We ran r2SCAN+rVV10 on the fcc Ag(100)/cubic CsAu(110) interface, coincidence cell 2 (remark: this method failed a lab check: work of separation) and found that its work of separation is 1.04 J/m².
We ran r2SCAN+rVV10 on the β′-NbRu(101)/fcc Cu(100) interface, coincidence cell 4 and found that its work of separation is 3.89 J/m², its shortest distance across is 2.54 Å and its contact potential is -0.132 eV.
We ran r2SCAN+rVV10 on the orthorhombic Sr2PdO3(001)/orthorhombic La2TiO5(001) interface and found that its work of separation is 1.65 J/m², its shortest distance across is 1.99 Å and its interface dipole is -0.774 eV.
When the hexagonal ZnO(10-10)/orthorhombic MgSiN2(100) interface is calculated with r2SCAN+rVV10, the work of separation is 3.61 J/m², the shortest distance across is 1.72 Å and the interface dipole is 0.00344 eV.
When the cubic SrTiO3(100)/tetragonal BaTiO3(100) interface is calculated with r2SCAN+rVV10, the work of separation is 2.97 J/m², the shortest distance across is 1.92 Å and the interface dipole is -2.80 eV.
When Pnma Ni3B(010) on P63mc BeO(10-10) is calculated with r2SCAN+rVV10 (remark: this method failed a lab check: work of separation), the work of separation is 1.86 J/m².
We ran r2SCAN+rVV10 on Pm-3m ScAl3(110) on P63/mmc MnSb(10-10) and found that its work of separation is 1.81 J/m², its shortest distance across is 2.81 Å and its contact potential is -1.03 eV.
When Ama2 Sr2GeSe4(100) on I-42d CuGaS2(110) is calculated with r2SCAN+rVV10, the work of separation is 0.692 J/m², the shortest distance across is 2.42 Å and the interface dipole is -1.54 eV.
When the cubic HfRu(110)/cubic ScPtSb(110) interface is calculated with r2SCAN+rVV10 (remark: this method failed a lab check: work of separation), the work of separation is 3.64 J/m².
We ran r2SCAN+rVV10 on Fm-3m Ag(111) on Cmcm Ta3N5(001) (remark: this method failed a lab check: work of separation) and found that its work of separation is 1.32 J/m².
When P63mc GaN(11-20) on Pmc21 AlGaN2(100) [wurtzite (11-20)], fit 3 is calculated with r2SCAN+rVV10, the work of separation is 4.93 J/m², the shortest distance across is 1.88 Å and the interface dipole is 0.331 eV.
When the hexagonal WB2(10-12)/hexagonal WC(10-10) interface, coincidence cell 2 is calculated with r2SCAN+rVV10, the work of separation is 4.00 J/m², the shortest distance across is 1.58 Å and the contact potential is -0.681 eV.
When I4/mmm Sm2O2Te(103) on Fd-3m Ge(110) is calculated with r2SCAN+rVV10, the work of separation is 0.979 J/m², the shortest distance across is 1.96 Å and the interface dipole is -1.36 eV.
We ran r2SCAN+rVV10 on the hexagonal WC(10-11)/cubic AgSbF6(110) interface (remark: this method failed a lab check: work of separation) and found that its work of separation is 2.89 J/m².
When the hexagonal Mg(0001)/hexagonal Ta4AlC3(0001) interface is calculated with r2SCAN+rVV10, the work of separation is 3.23 J/m², the shortest distance across is 3.04 Å and the contact potential is -1.06 eV.
When Fm-3m Au(111) on P-4m2 Si3Ge(210) [diamond structure (310)], fit 2 is calculated with r2SCAN+rVV10 (remark: this method failed a lab check: work of separation), the work of separation is 2.22 J/m².